Within PBEsol+DMFT, TiVMn2S8 (space group P-1) is found to have a calculated bandgap energy of 0.0 eV.

Within PBEsol, MgCd3Zn2S6 (space group P3m1) is found to have a hole conductivity effective mass (directional harmonic mean) of 0.479 m₀.